{"formula": "SnIr2Te4", "sg": "Fd-3m", "xc": "r2SCAN+rVV10", "net magnetic moment [μB/atom]": 0.0}
{"formula": "Mg3Sb2", "sg": "P-3m1", "xc": "DFT (r2SCAN)", "net magnetic moment [μB/atom]": 0.0}
{"formula": "Na2Be3Al2F14", "sg": "P1", "xc": "r2SCAN+rVV10", "static dielectric constant": 4}
{"formula": "orthorhombic NaTl2GaSb2", "sg": "Ibam, no. 72", "xc": "r2SCAN+rVV10", "volume [Å³/atom]": 29}
{"formula": "ZrBe2", "sg": "P6/mmm", "case": "compare: mixture", "xc": "RPBE against the same mixture", "energy in RPBE above the mixture of its competing phases [meV per atom]": 18}
{"formula": "orthorhombic Hf3Mo2ReGe3", "sg": "Amm2, no. 38", "xc": "DFT (r2SCAN)", "formation energy [eV/atom]": -0.5}
{"formula": "rhombohedral Sb2PoTe2", "sg": "R-3m, no. 166", "xc": "r2SCAN+rVV10", "volume [Å³/atom]": 34}
{"formula": "orthorhombic TlIn2Br3", "sg": "Cmcm, no. 63", "xc": "optB86b-vdW", "density [g/cm³]": 5.76, "energy above competing phases [meV/atom]": 6}
{"formula": "SbTeBr", "sg": "Pnma", "xc": "a learned potential, harmonic, on a structure that the potential relaxed and DFT didn't", "lowest optical phonon at Γ (negative if imaginary) by a learned potential [cm⁻¹]": 25, "highest phonon at Γ without the LO shift by a learned potential [cm⁻¹]": 184, "lowest phonon among the waves that double the cell (negative if imaginary) by a learned potential [cm⁻¹]": 16, "most imaginary phonon (negative, or 0 if there is none) by a learned potential [cm⁻¹]": 0, "top of the phonon spectrum by a learned potential [cm⁻¹]": 185, "mean phonon frequency by a learned potential [cm⁻¹]": 99}
{"formula": "monoclinic Li11Si6As5Te22", "sg": "C2, no. 5", "xc": "hybrid DFT (HSE06)", "calculated least direct gap [eV]": 1.64}
{"formula": "rhombohedral Cd3SCl4", "sg": "R3m, no. 160", "xc": "hybrid DFT (HSE06)", "calculated band gap [eV]": 3.0}
{"formula": "La2MoO6", "sg": "I41/acd", "xc": "DFT (r2SCAN)", "static dielectric constant": 15}